Computed values

According to r2SCAN+rVV10, the band of the symmetric Si-C stretch of CH3 bonded to Si (mixed with the symmetric Si-O stretch of O bonded to two Si; one mode per cell) at the reacting site before the step O-SiMe3* + SiCl4 → O-SiCl3* + SiMe3Cl (earlier: SiMe3(NMe2) binds at O-H and loses NMe2 as HNMe2) on hydroxylated (101) face of α-cristobalite SiO2 with 4.9 OH nm⁻² present as single silanols (1.6 nm² cell) (remark: such values missed their lab check in r2SCAN+rVV10; less sure, as it couples to atoms that were held) has an ω_harm of 600 cm^-1 and a harmonic frequency with H replaced by D of 545 cm^-1.